First-principles data

We ran r²SCAN on Sr₇Al₁₂ZrO₂₄Se₂ [No. 8] and found that its ρ_calc is 3.28 g/cm³, its E_hull (compound itself excluded from the hull) is 83 meV per atom and its energy of cohesion is 6.08 eV atom⁻¹.
We ran r²SCAN on Ni4FeS4 [P4mm] and found that its ρ_calc is 5.06 g/cm³, its E_hull (compound itself excluded from the hull) is 148 meV per atom, its energy of cohesion is 4.22 eV atom⁻¹ and its N(E_F) is 0.53 per eV per atom.